DFT results

formula & space group & system & theory & remark & result \\
\hline
FeRhSe2 (iron rhodium selenide) & P-4m2 & 2D sheet, 3 layers & HSE06+D3(BJ) & - & calculated band gap 0.0 eV \\
intermetallic Co3Cu & Pmmn & - & PBEsol & - & net magnetization 1.2 μ_B/atom \\
Cs5CuAs2 & R-3m & - & r2SCAN+D3(BJ) & - & calculated largest gap near EF 1.134 eV; calculated energy of the lowest unoccupied state relative to the highest occupied state 1.134 eV \\
intermetallic Ru3Co5Ni2 & Cm & - & r²SCAN & - & average DOS within approximately ±0.4 eV of the Fermi level 1.020 states/eV per atom; spin polarization P close to the Fermi level -17.88 %; largest atomic spin magnetic moment 1.882 Bohr magnetons \\
intermetallic BaPtBi & P-6m2 & neutral Pt_Bi, 24-atom cell, from the pure elements & PBEsol & - & ΔEf 1.1 eV \\
La3InO3 & C2/m & neutral C interstitial, 28-atom cell, from the pure elements & r²SCAN & - & ΔEf 1.5 eV \\
K3RbCu2Au2Cl4Br8 & P-4m2 & - & r²SCAN & doubtful: two programs disagree under PBEsol & calculated band gap 0.4 eV \\
Si5GeSn4 & C2 & Ga substituting for Si (site 5 of 5), 1 in 15 & PBEsol & - & calculated energy of the lowest unoccupied state relative to the highest occupied state 0.000 eV \\
NiHfAs2 & - & (100) film, about 10 Å thick (on the ordered crystal's own axes) & PBEsol & - & average DOS within approximately ±0.2 eV of the Fermi level 0.706 states/eV per atom \\
MgHOF & Pnma & Cl substituting for O, 1 in 8 & LDA & - & calculated largest gap near EF 4.048 eV; calculated energy of the lowest unoccupied state relative to the highest occupied state 0.000 eV \\
intermetallic PdNi2Sn4 & C2/m & (001) surface, 10.1 Å film & r2SCAN+SOC & doubtful: it includes the strain energy of another functional's geometry & surface energy 1.0 J/m^2 \\
Ca2GeS4 & P21 & As_S (site 3 of 4), 1 in 16 & PBEsol & doubtful & calculated largest gap near EF 1.065 eV \\